Calculated properties

formula; case; method; remark; segregation energy from a substitutional site in bulk Mo (negative if bound) [eV]
Sn at the Σ17 (530)[001] STGB in bcc Mo; substituting for Mo 1.9 Å from the boundary plane, one solute atom per 0.87 nm²; r2SCAN; this method missed its lab check; -0.71